[r2SCAN+D3(BJ)-ATM] MgRuAl (space group Amm2), on the lattice of MgRuGa: DOS within ~0.2 eV of EF = 0.332 states/eV per atom